First-principles data

Calculations on a single Al self-diffusion hop by the vacancy mechanism in Al3Ru2 [I4/mmm, no. 139] (migration path within the Al 4e sublattice, length 2.7 Å, fractional vector [-0.5, -0.5, -0.11]) with PBEsol + a wind-force scattering model (remark: the same calculation in r2SCAN missed its lab check; its sign is often wrong in transition metals) yield an electron-wind coefficient K = Z*_wind ρ for current along the jump (negative for a push along the electron flow) of -111 μΩ·cm.
Calculations on a freestanding HfO2 membrane with (001) faces and 6 cation layers, derived from the monoclinic P21/c polymorph (surface loading of 1 HCl for every 26 Å² of each face) with one-shot HSE06 on r2SCAN+rVV10 orbitals and geometries (remark: not checked against measurements; sensitive to the arrangement of H; the k-mesh can miss a band edge) yield an ionization energy averaged over both surfaces of 8.25 eV, a mean of the top- and bottom-surface EAs of 2.77 eV and a computed band-gap energy (counting any surface states) of 5.48 eV.
Calculations on a single Au adatom at an A step (with a square microfacet) of Co(0001) with transition-state theory on RPBE (remark: the same calculation in r2SCAN+rVV10 missed its lab check on barriers; the prefactor is assumed, and may be tenfold off) yield an exchange rate per path for step descent at 25 °C of 71 s⁻¹, an exchange rate per path for step descent at 100 °C of 7600 s⁻¹, an exchange rate per path for step descent at 250 °C of 1.6e+06 s⁻¹ and an exchange rate per path for step descent at 400 °C of 3e+07 s⁻¹.
With HSE, we obtain for a Fe-for-Si substitution (FeSi) in α-quartz O2Si [P3221, no. 154] (charge 0, spin 2, about C2 symmetry, nucleus: Si with 4 O at 1.60 to 1.62 Å, 3.2 Å from the atom with the most spin, mean of 2 alike) (remark: the isotropic part lacks core polarization) a smallest-magnitude principal value of the ²⁹Si hyperfine tensor of -7.46 MHz, an intermediate-magnitude principal value of the ²⁹Si hyperfine tensor of -7.58 MHz and a silicon-29 hyperfine interaction along the principal axis of strongest coupling of -10.5 MHz.
Calculations on the gas-phase dissociation TiCl3(NHMe)⁻ → TiCl3 + NHMe⁻ with ωB97M-V//ωB97X-D3(BJ) (remark: not checked against measurements; unsure, as CCSD(T) disagrees) yield a reaction energy for dissociation at 0 K of 5.02 eV.
With a collision-limit estimate on ωB97M-V//PBE0-D3(BJ), we obtain for the gas-phase reaction IrI4 → IrI3 + I (remark: not checked against measurements; unsure, as CCSD(T) disagrees; a ground state's spin is unsure) a log10 of the upper limit to the high-pressure-limit rate constant (s⁻¹) at 200 °C of 1.6, a log10 of the upper limit to the high-pressure-limit rate constant (s⁻¹) at 300 °C of 4.2 and a log10 of the upper limit to the high-pressure-limit rate constant (s⁻¹) at 400 °C of 6.1.
With r2SCAN + T-matrix and Boltzmann transport, we obtain for Cr on Ge's site in zinc-blende GeSi [F-43m] (ordered model, neutral, 2 unpaired electrons, 1e20 defects/cm³) (remark: this method missed its lab check; leaves out scattering by the defect's spin or reorientation; the real, disordered material conducts heat much less well) a κ_lat at 300 K with boundary scattering (L = 20 nm) of 8.08 W/mK, a κ_lat at 300 K with boundary scattering (L = 100 nm) of 17.1 W/mK and a κ_lat at 300 K with boundary scattering (L = 1000 nm) of 32.3 W/mK.
With RPBE, we obtain for interstitial C at the (011) twin boundary in C54 TiSi2 (one solute atom per 1.13 nm², with a the shortest axis and c the longest) (remark: not checked against measurements; the fracture surfaces are metastable) a solute-induced change in the work of separation per solute atom in the Rice-Wang model, solute staying where cleavage leaves it (negative = embrittling) of -1.47 eV.
Calculations on a free pair of neutral strontium and antimony atoms (lowest state identified, atoms colliding head-on, vs. initial relative kinetic energy) with scalar-relativistic Hartree-Fock (remark: not checked against measurements) yield a minimum approach distance at an energy of 1 eV of 2.630 Å, a minimum approach distance at an energy of 3 eV of 2.350 Å, a minimum approach distance at an energy of 10 eV of 1.938 Å, a minimum approach distance at an energy of 30 eV of 1.591 Å, a minimum approach distance at an energy of 100 eV of 1.244 Å and a minimum approach distance at an energy of 300 eV of 0.953 Å.
Calculations on the reaction Ni(tmeda)Cl2(g) + 2 SiH4(g) → NiSi(s) + tmeda(g) + SiCl2(g) + 4 H2(g) (tmeda: tetramethylethylenediamine) with r2SCAN+rVV10//rev-vdW-DF2 (remark: this method missed its lab check, putting depositions too far uphill) yield a reaction energy without zero-point or thermal corrections of 0.35 eV, a ΔG at 200 °C with each gas at 1 bar of -1.84 eV, a ΔG at 300 °C with each gas at 1 bar of -2.23 eV and a ΔG at 400 °C with each gas at 1 bar of -2.64 eV.
With B2GP-PLYP-D3(BJ)//ωB97X-D3(BJ), we obtain for the process SiFBrI(g) + e⁻ → SiFI(g) + Br⁺(g) + 2e⁻ (remark: not checked against measurements) a thermochemical onset at 0 K of 13.85 eV.
Calculations on AlH2(CH2CHCH2) adsorbed on Al/Ir-terminated IrAl(110) with detailed balance with unit sticking on rev-vdW-DF2 (remark: this method missed its lab check on binding energies; a bond is so stretched that an adsorbate may be little more than its pieces) yield a lg(k_des/s⁻¹) at T = 200 °C of -21.6, a lg(k_des/s⁻¹) at T = 300 °C of -14.9 and a lg(k_des/s⁻¹) at T = 400 °C of -10.2.